Calculated properties

crystal; space group; theory; result
NaLa4AuO8; Cmmm; r2SCAN; "V_zz(Na) 4.05 ×10²¹ V/m²; Na quadrupolar asymmetry parameter η_Q 0.01; modulus of the sodium nuclear quadrupole coupling e²Qq/h 10.2 MHz; highest nuclear quadrupole resonance frequency of sodium 5.10 MHz"
intermetallic Ba3Pd; Cmcm; r²SCAN+rVV10; "V_zz(Pd) -9.14 ×10²¹ V/m²; Pd quadrupolar asymmetry parameter η_Q 0.54; modulus of the palladium nuclear quadrupole coupling e²Qq/h 146 MHz; highest nuclear quadrupole resonance frequency of palladium 41.6 MHz"
K3Sc2SbTe6; C2/m; r²SCAN+rVV10; "V_zz(Sc) 0.24 ×10²¹ V/m²; Sc quadrupolar asymmetry parameter η_Q 0.23; modulus of the scandium nuclear quadrupole coupling e²Qq/h 1.29 MHz; highest nuclear quadrupole resonance frequency of scandium 0.275 MHz; V_zz(Sb) -3.20 ×10²¹ V/m²; Sb quadrupolar asymmetry parameter η_Q 0.02"
Cm2BrCl5; Pm; r²SCAN+rVV10; "V_zz(Br) -7.87 ×10²¹ V/m²; Br quadrupolar asymmetry parameter η_Q 0.74; modulus of the bromine nuclear quadrupole coupling e²Qq/h 58.8 MHz; highest nuclear quadrupole resonance frequency of bromine 32.0 MHz"
RaReN3; C2/c; r2SCAN; "V_zz(Re) 9.28 ×10²¹ V/m²; Re quadrupolar asymmetry parameter η_Q 0.46; modulus of the rhenium nuclear quadrupole coupling e²Qq/h 435 MHz; highest nuclear quadrupole resonance frequency of rhenium 126 MHz"
Ra2SrPoO6; R-3; r2SCAN; "V_zz(Ra) 5.44 ×10²¹ V/m²; Ra quadrupolar asymmetry parameter η_Q 0.00; V_zz(Sr) 1.15 ×10²¹ V/m²; Sr quadrupolar asymmetry parameter η_Q 0.00; modulus of the strontium nuclear quadrupole coupling e²Qq/h 8.48 MHz; highest nuclear quadrupole resonance frequency of strontium 1.41 MHz"
intermetallic ZrTi2Ru; Immm; r2SCAN; "V_zz(Zr) -7.18 ×10²¹ V/m²; Zr quadrupolar asymmetry parameter η_Q 0.49; modulus of the zirconium nuclear quadrupole coupling e²Qq/h 30.5 MHz; highest nuclear quadrupole resonance frequency of zirconium 8.78 MHz; V_zz(Ti) 2.36 ×10²¹ V/m²; Ti quadrupolar asymmetry parameter η_Q 0.29"
intermetallic RuCuGa2; P4/mmm; r2SCAN; "V_zz(Ru) -0.89 ×10²¹ V/m²; Ru quadrupolar asymmetry parameter η_Q 0.00; modulus of the ruthenium nuclear quadrupole coupling e²Qq/h 9.86 MHz; highest nuclear quadrupole resonance frequency of ruthenium 2.96 MHz; V_zz(Cu) -3.78 ×10²¹ V/m²; Cu quadrupolar asymmetry parameter η_Q 0.00"
C12H9ClN4Pt; C2/c; r²SCAN+rVV10; "V_zz(Cl) 12.4 ×10²¹ V/m²; Cl quadrupolar asymmetry parameter η_Q 0.20; modulus of the chlorine nuclear quadrupole coupling e²Qq/h 24.5 MHz; highest nuclear quadrupole resonance frequency of chlorine 12.3 MHz"
RbRhIO6; P312; r2SCAN; "V_zz(Rb) -7.00 ×10²¹ V/m²; Rb quadrupolar asymmetry parameter η_Q 0.09; modulus of the rubidium nuclear quadrupole coupling e²Qq/h 22.6 MHz; highest nuclear quadrupole resonance frequency of rubidium 11.3 MHz; V_zz(Rh) -16.7 ×10²¹ V/m²; Rh quadrupolar asymmetry parameter η_Q 0.35"
LiI7; P-1; r²SCAN+rVV10; "V_zz(Li) 0.079 ×10²¹ V/m²; Li quadrupolar asymmetry parameter η_Q 0.84; modulus of the lithium nuclear quadrupole coupling e²Qq/h 0.076 MHz; highest nuclear quadrupole resonance frequency of lithium 0.042 MHz"
cesium cobalt chloride Cs3CoCl5; I4/mcm; r²SCAN+U+rVV10; "V_zz(Co) -0.50 ×10²¹ V/m²; Co quadrupolar asymmetry parameter η_Q 0.00; modulus of the cobalt nuclear quadrupole coupling e²Qq/h 5.03 MHz; highest nuclear quadrupole resonance frequency of cobalt 1.08 MHz"